LaFeF₆ (P2₁/m)
functional: r²SCAN+U
net magnetic moment: 0.00 μB per atom